Calculations on Ni3 Pd1 Sc4 (R3̄m) (-3% (0001) biaxial strain, out-of-plane dimension fixed) with r2SCAN meta-GGA yield a density of states within about 0.2 eV of the Fermi energy of 0.625 states/eV per atom, a strain energy of 27.29 meV per atom and an average in-plane stress (tensile positive) of -9.326 GPa.
With rev-vdW-DF2, we obtain for La3Mg4Lu (P4/mmm) a density of states within about 0.2 eV of the Fermi energy of 1.035 states/eV per atom.
Calculations on RhAgPtNiAl4 (Pmmm) with HSE06 hybrid DFT yield a density of states within about 0.2 eV of the Fermi energy of 0.263 states/eV per atom.
With DFT (PBEsol), we obtain for C4 Nb2 Ti3 (C2/m) (ε_biax = -1.2% in the (010) plane) a density of states within about 0.2 eV of the Fermi energy of 0.349 states/eV per atom, a strain energy of 6.180 meV per atom and an average in-plane stress (tensile positive) of -6.617 GPa.